DFT results

compound	symmetry	theory	energy of formation [eV/atom]
Hf4SnS9Se	P3m1	SevenNet-l3i5+D3(BJ) (machine-learned potential)	-1.44